First-principles data

hydroxylated monoclinic HfO2(-111) surface with 2.3 terminal and 2.3 bridging OH groups per nm², reaction O-H* + MoCl5 → O-MoCl4* + HCl (with that O pulled off the surface), lateral cell area 1.31 nm², under 10 Pa of gas
functional: transition-state theory on r²SCAN+rVV10
remark: not checked against measurements; other bonds change too; with estimated vibrations
Arrhenius activation energy of the gaseous product's desorption step, 250 °C: 0.40 eV
log10 of the prefactor of desorption of the gaseous product in s⁻¹ at 250 °C: 15.2
log10 of the desorption rate constant of the gaseous product in s⁻¹ at 250 °C: 11.3